First-principles data

Q: What does PBEsol give for H_i in 2H-molybdenum disulfide (P63/mmc) (2H polytype, at the measured lattice, charge 0, Cs symmetry, local vibrational mode: the 2nd highest of 3, a bend or wag of H across its bond to S)?
A: The vibrational frequency in the harmonic approximation is 537 cm⁻¹.

Task: estimate the rev-vdW-DF2 result for solid Fe(tmeda)(hfac)2 (molecular crystal, space group C2/c, 2 formula units per primitive cell) (remark: this method missed its lab check on differences between like compounds; this functional's sublimation energies depend on the pseudopotentials).
Answer: sublimation energy excluding zero-point and thermal contributions 125.3 kJ mol⁻¹, subl. enthalpy (298 K, ΔE_static − 2RT approximation) 120.4 kJ mol⁻¹, intermolecular cohesive energy (molecules fixed in their crystal conformation) 130.4 kJ mol⁻¹ and energy of the gas-phase optimised molecule relative to the isolated molecule in its crystal conformation -5.1 kJ mol⁻¹